When VHfTaC3 (P-3m1) is calculated with r2SCAN meta-GGA, the electronic density of states near the Fermi level (within about 0.4 eV) is 0.320 states/eV per atom. When V3Ag2 (Fmmm) is calculated with DFT (PBEsol), the electronic density of states near the Fermi level (within about 0.4 eV) is 0.815 states/eV per atom. We ran HSE06 hybrid DFT on Al2InP3 (P6322) (-3.6% biaxial strain in the (10-10) plane) and found that its electronic density of states near the Fermi level (within about 0.4 eV) is 0.191 states/eV per atom, its E_strain is 28.02 meV/atom and its average in-plane stress (tensile positive) is -7.239 GPa. We ran HISS on ZrSc (Pmma) (1 + 1 superlattice) and found that its electronic density of states near the Fermi level (within about 0.4 eV) is 0.892 states/eV per atom. When Zr2CrPt (Cmmm) is calculated with r2SCAN meta-GGA, the electronic density of states near the Fermi level (within about 0.4 eV) is 0.750 states/eV per atom, the spin polarization P close to the Fermi level is -39.45 % and the largest on-site spin moment is 1.463 Bohr magnetons. When Al5N2Sb2P (Cm) is calculated with DFT-LDA, the electronic density of states near the Fermi level (within about 0.4 eV) is 0.186 states/eV per atom. We ran BEEF-vdW on W5MoN6 (P-62m) and found that its electronic density of states near the Fermi level (within about 0.4 eV) is 0.574 states/eV per atom. When HfNb2Au9 (P-3m1) is calculated with WC, the electronic density of states near the Fermi level (within about 0.4 eV) is 1.403 states/eV per atom. We ran DFT (PBEsol) on Ti3AgN2 (P6_3/mmc) (remark: doubtful: the average over energy may be far from the value at the Fermi level itself, and can even change the other way) and found that its electronic density of states near the Fermi level (within about 0.4 eV) is 0.609 states/eV per atom. When HfTiSe4 (C2/c) is calculated with DFT-LDA, the electronic density of states near the Fermi level (within about 0.4 eV) is 0.303 states/eV per atom. We ran vdW-DF3-opt2 on BaAu (P6_3/mmc) and found that its electronic density of states near the Fermi level (within about 0.4 eV) is 0.755 states/eV per atom. When PtAuCuIn (F222) is calculated with WC, the electronic density of states near the Fermi level (within about 0.4 eV) is 0.310 states/eV per atom. When Ta3AlC2 (P6_3/mmc) (at 8 GPa) is calculated with TM, the electronic density of states near the Fermi level (within about 0.4 eV) is 0.165 states/eV per atom. We ran SG4 on aluminum (R-3m) and found that its electronic density of states near the Fermi level (within about 0.4 eV) is 0.390 states/eV per atom and its highest zone-center phonon frequency of the computed cell is 282.2 1/cm. We ran HSE06 hybrid DFT on Mg3La2 (C2/m) (remark: doubtful: the cells may differ in a second way, such as a distortion that only some of them made, so their differences needn't come from the stated change) and found that its electronic density of states near the Fermi level (within about 0.4 eV) is 0.747 states/eV per atom. We ran DFT-LDA on Hf2PTe2 (C2/m) and found that its electronic density of states near the Fermi level (within about 0.4 eV) is 0.336 states/eV per atom. We ran optB88-vdW on YCoIn2 (Cmcm) and found that its electronic density of states near the Fermi level (within about 0.4 eV) is 0.834 states/eV per atom. When SrMgAgSn2 (F222) is calculated with r2SCAN meta-GGA, the electronic density of states near the Fermi level (within about 0.4 eV) is 0.221 states/eV per atom. When ScHfRh2 (Fm-3m) is calculated with HSE06 hybrid DFT (remark: doubtful: this method may have relaxed the cell to another structure than the given one), the electronic density of states near the Fermi level (within about 0.4 eV) is 0.508 states/eV per atom. When HfZr2Co6Sn3 (Immm) is calculated with r2SCAN+rVV10, the electronic density of states near the Fermi level (within about 0.4 eV) is 0.253 states/eV per atom, the spin polarization P close to the Fermi level is 54.84 % and the largest on-site spin moment is 1.226 Bohr magnetons. We ran r2SCAN meta-GGA on PtAgCu3 (Cm) and found that its electronic density of states near the Fermi level (within about 0.4 eV) is 0.327 states/eV per atom. We ran DFT-LDA on BaZn2GaSn (Fmm2) and found that its electronic density of states near the Fermi level (within about 0.4 eV) is 0.343 states/eV per atom. We ran vdW-DF-cx on Mg2CaBN3 (P63/mmc) (-0.5% biaxial strain in the (0001) plane) and found that its electronic density of states near the Fermi level (within about 0.4 eV) is 0.185 states/eV per atom. We ran EV93 on Pb2TeSe6 (C2/m) (remark: doubtful) and found that its electronic density of states near the Fermi level (within about 0.4 eV) is 0.281 states/eV per atom. We ran r2SCAN meta-GGA on LuScBiTe (P1) and found that its electronic density of states near the Fermi level (within about 0.4 eV) is 0.524 states/eV per atom, its highest zone-center phonon frequency of the computed cell is 186.4 1/cm and its energy relative to the composition-weighted average of Sc2BiTe and Lu2BiTe in their R-3m forms is -0.893 meV/atom. We ran rVV10 on Ta2WSnTe8 (P3m1) and found that its electronic density of states near the Fermi level (within about 0.4 eV) is 0.591 states/eV per atom. When Hf4ZrS9Te (P3m1) (+3% uniaxial strain along [11-20]) is calculated with r2SCAN+D3(BJ), the electronic density of states near the Fermi level (within about 0.4 eV) is 0.184 states/eV per atom, the E_strain is 7.957 meV/atom and the stress along the uniaxial loading direction (positive for tension) is 3.664 GPa. When VPd2Pt (P4/mmm) is calculated with r2SCAN meta-GGA, the electronic density of states near the Fermi level (within about 0.4 eV) is 0.908 states/eV per atom, the spin polarization P close to the Fermi level is 58.65 %, the highest zone-center phonon frequency of the computed cell is 244.2 1/cm, the largest on-site spin moment is 1.678 Bohr magnetons and the energy relative to the composition-weighted average of VPt3 and VPd3 in their Pm-3m forms is -24.00 meV/atom. We ran DFT-LDA on Mg4CoPt3Sb4 (P-43m) and found that its electronic density of states near the Fermi level (within about 0.4 eV) is 0.524 states/eV per atom. When Cu2Ag2In (Cm) is calculated with r2SCAN+D4, the electronic density of states near the Fermi level (within about 0.4 eV) is 0.266 states/eV per atom and the energy relative to the composition-weighted average of Ag4In and Cu4In in their I4/m forms is 68.65 meV/atom. When MgZrRh (P4/nmm) is calculated with vdW-DF3-opt1, the electronic density of states near the Fermi level (within about 0.4 eV) is 0.602 states/eV per atom. We ran rVV10 on NbSe3S8 (C2) and found that its electronic density of states near the Fermi level (within about 0.4 eV) is 0.524 states/eV per atom and its highest zone-center phonon frequency of the computed cell is 358.1 1/cm.